Simulation summary

r2SCAN ΔSCF on r2SCAN+rVV10 geometries gives a C atom (in C4H9O; bonded to 3 H and C) of reacted butanal (turned into C4H9O (with H from the slab, on Ru)) on Ru(0001) fully covered with fcc-site H (coverage 0.99 per nm²) (remark: not checked against measurements; other products may be lower) an initial-state part of the C 1s shift (relative to C bonded to 3 H and C in gaseous butanal, after adding the adsorbate-free surface's work function) of 0.35 eV.